First-principles data

When ordered Sn0.1875Ge0.75Si0.0625 [R3m, #160] ((0001) plane strained biaxially by +1.6%) is calculated with HSE06, the mean atomic volume is 25.6 A^3/atom.

We ran PET-MAD-S 1.6 (machine-learned potential) on Ba2Cd2AsSbF2 [P4mm, #99] and found that its E_f is -2.07 eV atom⁻¹.

We ran LDA on Hf4CP [I4_1md, #109] and found that its near-Fermi-level density of states (DOS, window half-width ≈ 0.4 eV) is 0.480 states/eV per atom.

When Zr2PtPd [P2_1/m, #11] is calculated with r²SCAN, the average Pd-site bond length (9 nearest neighbors) is 2.847 Å.